| Compound | Symmetry | Case | Theory | Remark | Result |
|---|---|---|---|---|---|
| ordered Ba₀.₅Sr₀.₅Te₂ | P4/nbm, No. 125 | hole-type charge carriers | HSE06+SOC | - | S at carrier concentration 1e+18 cm⁻³ and T = 300 K 402 μV K⁻¹; S at carrier concentration 1e+19 cm⁻³ and T = 300 K 212 μV K⁻¹; S at carrier concentration 1e+20 cm⁻³ and T = 300 K 71 μV K⁻¹ |
| Y₃Au₃Sb₄ | I4̄3d, No. 220 | n-type carriers | HSE06+SOC | - | S at carrier concentration 1e+18 cm⁻³ and T = 300 K -403 μV K⁻¹; S at carrier concentration 1e+19 cm⁻³ and T = 300 K -215 μV K⁻¹; S at carrier concentration 1e+20 cm⁻³ and T = 300 K -100 μV K⁻¹; S at carrier concentration 1e+21 cm⁻³ and T = 300 K -31 μV K⁻¹ |
| Ba₂HfTe₂S₂ | I4/mmm, No. 139 | hole-type charge carriers | HSE06+SOC | - | S at carrier concentration 1e+18 cm⁻³ and T = 300 K 371 μV K⁻¹; S at carrier concentration 1e+19 cm⁻³ and T = 300 K 194 μV K⁻¹; S at carrier concentration 1e+20 cm⁻³ and T = 300 K 82 μV K⁻¹; S at carrier concentration 1e+21 cm⁻³ and T = 300 K 25 μV K⁻¹ |
| CsAsF6 | R-3 | holes | HSE06+SOC | The holes are so heavy that they may hop rather than move in bands, which the calculation assumes | S at carrier concentration 1e+18 cm⁻³ and T = 300 K 889 μV K⁻¹; S at carrier concentration 1e+19 cm⁻³ and T = 300 K 690 μV K⁻¹; S at carrier concentration 1e+20 cm⁻³ and T = 300 K 492 μV K⁻¹; S at carrier concentration 1e+21 cm⁻³ and T = 300 K 293 μV K⁻¹ |